Simulation summary

## α-cristobalite SiO₂(101) with single silanols (one OH per surface Si) at 4.9 per nm², reaction O-SiH3* + H2O2 → O-SiH2(OH)* + H2O (oxidant's insertion; following O-H* + SiH3(NiPr2) → O-SiH3* + HNiPr2; the grafted Si is bonded to one O of the surface), periodic surface cell, 1.63 nm²
transition-state theory on r²SCAN+rVV10 results
remark: not checked against measurements
log10 of the rate of crossing the barrier in s⁻¹ (from the gas at 1 Torr, per free site, 100 °C): 0.8
log10 of the rate of crossing the barrier in s⁻¹ (from the gas at 1 Torr, per free site, 200 °C): 0.7
log10 of the rate of crossing the barrier in s⁻¹ (from the gas at 1 Torr, per free site, 300 °C): 0.6
log10 of the rate of crossing the barrier in s⁻¹ (from the gas at 1 Torr, per free site, 400 °C): 0.6
log10 of the rate constant of crossing the barrier in s⁻¹ (from an intermediate, 100 °C): -7.2
log10 of the rate constant of crossing the barrier in s⁻¹ (from an intermediate, 200 °C): -3.4

## H-terminated Si(001)-(2×1) with rebonded SB steps, reaction AsH3(g) + H* → AsH2* + H2(g) (exchange with a surface group; the two bonds swap partners) at a surface Si atom that is rebonded to a step, periodic surface cell, 4.73 nm²
transition-state theory on HSE06-D3(BJ)//r²SCAN+rVV10 results
remark: not checked against measurements; a lower path may exist
log10 of the rate of crossing the barrier in s⁻¹ (from the gas at 1 Torr, per free site, 400 °C): -10.6
log10 of the rate of crossing the barrier in s⁻¹ (from the gas at 1 Torr, per free site, 600 °C): -7.4
log10 of the rate of crossing the barrier in s⁻¹ (from the gas at 1 Torr, per free site, 800 °C): -5.3
log10 of the rate of crossing the barrier in s⁻¹ (from the gas at 1 Torr, per free site, 1000 °C): -3.9
log10 of the rate constant of crossing the barrier in s⁻¹ (from the adsorbed state, 400 °C): -3.9
log10 of the rate constant of crossing the barrier in s⁻¹ (from the adsorbed state, 600 °C): -0.3